ordered Sn₀.₅Ge₀.₅O₂ (Cmmm), calculated at 300 K | r2SCAN | ω at 50% κph accumulation: 109 cm^-1 | ω at 90% κph accumulation: 249 cm^-1
BaAs₂O₆ (C2/c), calculated at 300 K | r2SCAN | ω at 50% κph accumulation: 62 cm^-1 | ω at 90% κph accumulation: 325 cm^-1
LiPdAlF₆ (P3̄1c), calculated at 600 K | r2SCAN | ω at 50% κph accumulation: 68 cm^-1 | ω at 90% κph accumulation: 139 cm^-1
La₃Ga₃Al₂SnO₁₄ (P321), calculated at 300 K | r2SCAN | ω at 50% κph accumulation: 91 cm^-1 | ω at 90% κph accumulation: 453 cm^-1
Mg₂AlO₂(BO₃) (Pbam), calculated at 300 K | r2SCAN | ω at 50% κph accumulation: 145 cm^-1 | ω at 90% κph accumulation: 314 cm^-1
BaHfGe₂O₇ (C2), calculated at 300 K | r2SCAN | ω at 50% κph accumulation: 57 cm^-1 | ω at 90% κph accumulation: 175 cm^-1
Sr2AlVO5 (Ima2), at 600 K | r2SCAN+U | ω at 50% κph accumulation: 65 cm^-1 | ω at 90% κph accumulation: 397 cm^-1
barium nickel tetrafluoride (BaNiF₄) (Cmc2₁), calculated at 300 K | r2SCAN+U | ω at 50% κph accumulation: 38 cm^-1 | ω at 90% κph accumulation: 177 cm^-1
Y₂RuO₆ (P2₁/c), calculated at 300 K | r2SCAN | ω at 50% κph accumulation: 49 cm^-1 | ω at 90% κph accumulation: 150 cm^-1
Mn3PS8 (R-3m), at 600 K | r2SCAN+rVV10 | ω at 50% κph accumulation: 89 cm^-1 | ω at 90% κph accumulation: 193 cm^-1
Zn2MnTa2O8 (C2/c), at 600 K | r2SCAN+U | ω at 50% κph accumulation: 49 cm^-1 | ω at 90% κph accumulation: 197 cm^-1
YAlSe₃ (Cmc2₁), calculated at 300 K | r2SCAN+rVV10 | ω at 50% κph accumulation: 34 cm^-1 | ω at 90% κph accumulation: 113 cm^-1
FeTh₂Se₅ (C2/c), calculated at 600 K | r2SCAN | ω at 50% κph accumulation: 34 cm^-1 | ω at 90% κph accumulation: 88 cm^-1
Zn₂PN₃ (Cmc2₁), calculated at 600 K | r2SCAN | ω at 50% κph accumulation: 72 cm^-1 | ω at 90% κph accumulation: 132 cm^-1
La₂Pd₂AsPO₂ (P4mm), calculated at 600 K | r2SCAN | ω at 50% κph accumulation: 58 cm^-1 | ω at 90% κph accumulation: 345 cm^-1
CaGa₂P₂ (P6₃/mmc), calculated at 300 K | r2SCAN | ω at 50% κph accumulation: 73 cm^-1 | ω at 90% κph accumulation: 169 cm^-1
defect chalcopyrite manganese selenogallate, calculated at 300 K | r2SCAN | ω at 50% κph accumulation: 37 cm^-1 | ω at 90% κph accumulation: 74 cm^-1
HfSnO₄ (I4̄m2), calculated at 600 K | r2SCAN | ω at 50% κph accumulation: 78 cm^-1 | ω at 90% κph accumulation: 245 cm^-1
BiSbSe3 (Pnma), at 300 K | r2SCAN+rVV10 | ω at 50% κph accumulation: 24 cm^-1 | ω at 90% κph accumulation: 84 cm^-1
SrInAsO (P6₃mc), calculated at 300 K | r2SCAN | ω at 50% κph accumulation: 53 cm^-1 | ω at 90% κph accumulation: 121 cm^-1
LaBiSe₃ (P2₁/m), calculated at 600 K | r2SCAN+rVV10 | ω at 50% κph accumulation: 31 cm^-1 | ω at 90% κph accumulation: 115 cm^-1
nickel(III) fluoride (NiF₃) (R3̄), calculated at 300 K | r2SCAN+U | ω at 50% κph accumulation: 75 cm^-1 | ω at 90% κph accumulation: 133 cm^-1
Ba₂AgTaO₆ (Fm3̄m), calculated at 300 K | r2SCAN | ω at 50% κph accumulation: 75 cm^-1 | ω at 90% κph accumulation: 217 cm^-1
tricalcium diphosphide (Ca₃P₂) (C2/m), calculated at 300 K | r2SCAN+rVV10 | ω at 50% κph accumulation: 51 cm^-1 | ω at 90% κph accumulation: 158 cm^-1